DFT results

crystal, space group, case, theory, remark, result
TiC, "Fm-3m, cubic", "Sn substituting for C, chemical potentials bounded by the elemental phases or spontaneous vacancy formation, competing compounds not considered", RPBE on r2SCAN geometries, not checked against measurements, "defect formation energy of dissolved Sn, Ti-rich chemical potentials, bulk Sn reference 5.95 eV; defect formation energy of dissolved Sn, C-rich chemical potentials, bulk Sn reference 6.45 eV"
Nb4N3, "I4/mmm, tetragonal", "Ge substituting for Nb, most favorable crystallographically distinct site", RPBE on r2SCAN geometries, not checked against measurements, solution energy of Ge relative to bulk Ge and bulk Nb 2.75 eV
Ta2C, "P-3m1, trigonal", Rh substituting for Ta, PBEsol on r2SCAN geometries, not checked against measurements, solution energy of Rh relative to bulk Rh and bulk Ta 1.78 eV
Al3Sc, "Pm-3m, cubic", "K substituting for Sc, chemical potentials bounded by the elemental phases or spontaneous vacancy formation, competing compounds not considered", optB86b-vdW on r2SCAN geometries, not checked against measurements, "defect formation energy of dissolved K, Al-rich chemical potentials, bulk K reference 1.79 eV; defect formation energy of dissolved K, Sc-rich chemical potentials, bulk K reference 3.71 eV"